Simulation summary

MoNb2S6 in No. 148
functional: optB88-vdW
remark: doubtful: it includes the strain energy of another functional's geometry
E_form: -1.08 eV/atom

ordered Ge0.5Si0.5C in No. 187, [1-100] axis strained uniaxially by +1%
functional: HSE06+D3(BJ)
theoretical smallest direct gap: 2.405 eV

Al2Te2BrI in No. 1
functional: r2SCAN+D3(BJ)
cell volume per atom: 36.0 A^3/atom

CoPt5 in No. 189
functional: EAM (force field)
B_0: 262 GPa